Simulation summary

compound, space group, system, functional, result
ordered Mg0.5Zn0.5Br2, "P-1, No. 2", -, DFT (LDA), calculated energy gap 3.48 eV
ordered Si0.5Ge0.5, "R-3m, No. 166", "(0001) surface, H-passivated thin film, t = 6.5 Å", DFT (LDA), valence band maximum below the vacuum level 4.94 eV